First-principles data

tetragonal Ge<sub>2</sub>SiN<sub>4</sub> (I-42d, no. 122), -3% uniaxial strain along [100] | MACE-MPA-0+D3(BJ) (machine-learned potential) | volume per atom: 10.8 Å³ per atom